- polar o-Hf0.5Zr0.5O2 with 6.25% of the cations replaced by Ce, (111) film at +1% biaxial strain, one quasi-random Hf15Zr15Ce2O64 cell, single domain, axis 1 the long one and 3 along the polarization as counted from fluorite: r2SCAN+rVV10 (remark: not checked against measurements) piezoelectric constant e33 -1.48 C/m², piezoelectric constant e31 -1.89 C/m², piezoelectric constant e32 -1.70 C/m², piezoelectric constant e15 -0.27 C/m², piezoelectric constant e24 0.68 C/m²
- the gas-phase reaction Mo(NH2)6 → Mo(NH2)5 + NH2: a collision-limit estimate on ωB97M-V//PBE0-D3(BJ) (remark: not checked against measurements) upper-bound log10 k(p→∞) at 200 °C, with k in s⁻¹ 5.6, upper-bound log10 k(p→∞) at 300 °C, with k in s⁻¹ 8.2, upper-bound log10 k(p→∞) at 400 °C, with k in s⁻¹ 10.0
- *MoOCl4 → *MoOCl3 + *Cl on CH3*-precovered Mo(110), 7.1 CH3* nm⁻², 1.12 nm² cell: harmonic transition-state theory on RPBE//rev-vdW-DF2 (remark: the layer rearranges into a higher form than its reference, and a lower one may exist; the barrier may be too high, as the path starts above the reactants' lowest state; may be too fast, as any rise to the separated fragments isn't counted) log10(kf/s⁻¹) at 200 °C 2.9, log10(kf/s⁻¹) at 300 °C 4.6, log10(kf/s⁻¹) at 400 °C 5.9
- amorphous SiO2 with 4.1 OH per nm², tricarbonyl(cycloheptatriene)molybdenum adsorbed on a full inhibitor layer of acetic acid (bound by AcOH + OH* → C2H3O2* + H2O; 3.4 per nm²), less one molecule per cell,, 1.45 nm² cell, gas at 10 Pa: transition-state theory on rev-vdW-DF2//r2SCAN+rVV10 (remark: not checked against measurements; one patch of a glass that a learned potential made; the slab has a lower form; with estimated vibrations) log10 of the fractional coverage of physisorbed or chemisorbed intact molecules in equilibrium with the gas at 250 °C, not counting reactions -8.2
- m-ZrO2, Cl_O defect, on the 4e site with 3 Zr + 1 O neighbours at a mean 2.21 Å: DFT (r2SCAN) number of unpaired electrons per defect of charge +1 0.0, number of unpaired electrons per defect of charge 0 1
- P21/c ZrO2 with 3.12% of the cations replaced by Sc and 3.12% by Ta, stress-free, one quasi-random Zr30ScTaO64 cell: DFT (LDA) one third of the trace of the static dielectric tensor at fixed strain 19.6, ε_min^S (static, smallest principal value) 16.0, ε2^S (static, ε1^S ≤ ε2^S ≤ ε3^S, principal values) 20.5, largest principal static relative permittivity ε^S 22.5
- amorphous mixed oxide of indium, gallium and zinc in the atomic proportions 1:3:2, H atom (of a hydroxyl; nearest O at 0.979 and 1.94 Å; its O has Ga at 1.83 Å (which has 4 O), Zn at 2.19 Å (3 O)) at interstitial H (charge -1; as a hydroxyl; nearest metals Ga at 2.3 Å, Zn at 2.5 Å, Ga at 2.8 Å, Zn at 2.8 Å and Ga at 2.9 Å): HSE06 on r2SCAN geometries (remark: such values missed their lab check, which had only other elements; a learned potential made the glass; metals trap two of the electrons, and in HSE06 such forms are almost never as stable as charge +1) C_Q (e²qQ/h) of ²H 0.251 MHz, quadrupole asymmetry parameter η 0.04
- amorphous mixed oxide of indium, gallium and zinc in the atomic proportions 1:1:2, O atom (bonded to 1 In and 3 Zn; 3.79 Å from the defect) at interstitial H (charge -1; as a hydroxyl; nearest metals Zn at 2.3 Å, Zn at 2.4 Å, In at 2.5 Å, Zn at 2.8 Å and Zn at 3.1 Å): DFT (r2SCAN) (remark: such values missed their lab check; a learned potential made the glass; metals trap two of the electrons, and in HSE06 such forms are almost never as stable as charge +1) ¹⁷O quadrupole coupling constant (C_Q) 1.63 MHz, quadrupole asymmetry parameter η 0.52
- an isolated pair of neutral N and Pb atoms, lowest electronic state found, relative to the separate atoms: scalar-relativistic CCSD(T) (remark: not checked against measurements; lacks spin-orbit coupling, which matters here) interatomic potential energy U(r) at r = 1.4 Å 7.808 eV, interatomic potential energy U(r) at r = 1.5 Å 3.270 eV, interatomic potential energy U(r) at r = 1.6 Å 0.545 eV, interatomic potential energy U(r) at r = 1.8 Å -1.725 eV
- GaAs (space group F-43m), slip by 1/2[1-10] on (111), in the shuffle set, with 2×10²⁰ free holes per cm³: PBEsol on r2SCAN geometries (remark: not checked against measurements) unstable stacking fault energy γ_usf with relaxation only normal to the slip plane 1147 mJ/m²
- Al2O3 film on the Ge(001) substrate, Ge atom (bonded to 1 H at 1.50 Å, 1 O at 1.80 Å and 2 Ge at 2.47 to 2.49 Å; 0.3 Å into the Ge from the interface) in a stack: r2SCAN ΔSCF on HSE06 geometries (remark: atoms' shifts narrowly missed their lab check; one small model of the interface) core-level shift (CLS) of Ge 2p from its mean binding energy at interior sites of the germanium layer 0.34 eV
- 2H-WS2 (P63/mmc) with Nb on 3.12% of the W sites (5.7×10²⁰ cm⁻³), bulk layered crystal, periodic array of neutral dopants, at the undoped r2SCAN+rVV10 lattice, no spin-orbit coupling: LAK on r2SCAN+rVV10 geometries (remark: the same calculation in HSE06 missed its lab check) m*h,opt 0.758 mₑ, plasma energy Ep without background dielectric screening 1.02 eV
- cyclo[CH2CH2CHCHCH] ring on Al-terminated CuAl2(001) (θ phase): rev-vdW-DF2 q_Bader(ads) -1.96 e, Δφ on adsorption at 1.46 nm² per adsorbate 0.01 eV, largest harmonic frequency of the adsorbed species 2964 cm⁻¹
- diamond-cubic Ge (space group Fd-3m), F_i-F_i complex, in its lowest form at each charge: hybrid DFT (HSE06) defect relaxation volume for q = 0 17.5 Å3, minimum dE_f/dε over defect orientations for biaxial tensile strain in the (001) plane, charge state 0 -192 meV/%, upper bound over defect orientations of the formation energy change per unit tensile biaxial strain in the (001) plane, defect charge 0 -59 meV/%, dE_f/dε for uniaxial stress ∥ [110] (ε > 0 in tension, q = 0, min. over orientations) -176 meV/%, strain sensitivity of the defect formation energy under [110] uniaxial tensile stress, signed maximum over orientations (q = 0) -8 meV/%
- CH3C(CH)N adsorbed on the Ni(111) surface: optB88-vdW//rev-vdW-DF2 (remark: the same calculation in rev-vdW-DF2 missed its lab check) E_form (ref. CH4(g), NH3(g), H2(g)) 2.95 eV
- HF-facilitated splitting of the Si–N linkage of Si(NH2)3-N(SiH3)2 (a molecular model of silicon nitride) by water in aqueous media, 3 further explicit waters, etchant at 1 mol/L, associative path: B3LYP-D4/C-PCM (remark: this method missed its lab check; probably overstates the barrier, as another protonated group would leave first; ωB97M-V's Si-N barriers are far below those from measured etch rates) Gibbs free energy rise ΔG (25 °C, between the two barrier-defining points of ωB97M-V) 88.6 kJ/mol